Computed values

Calculations on Zn2GeAs4 (Pnma, no. 62) (evaluated at temperature T = 300 K) with DFT (r2SCAN) yield an a-axis lattice thermal conductivity of 4.1 W/m·K, a κph ∥ b of 5.6 W/m·K and a lattice thermal conductivity κl in the c direction of 4.7 W/m·K. Calculations on delafossite AgFeO2 (R-3m, no. 166) (evaluated at temperature T = 600 K) with r2SCAN+U yield an a-axis lattice thermal conductivity of 7.5 W/m·K, a κph ∥ b of 7.5 W/m·K and a lattice thermal conductivity κl in the c direction of 11 W/m·K.